Q: What does strained cells' levels (r2SCAN, without spin-orbit coupling) give for CdSb2O4 (P4_2/mbc, tetragonal) (temperature: 900, bands: hse06, carriers: holes, doping: 19)?
A: The valence-band deformation potential is 0.8 eV.

Q: What does strained cells' levels (r2SCAN, without spin-orbit coupling) give for ZrPtSi (F-43m, cubic) (temperature: 300, bands: hse06, carriers: holes, doping: 19)?
A: The valence-band deformation potential is 2.5 eV.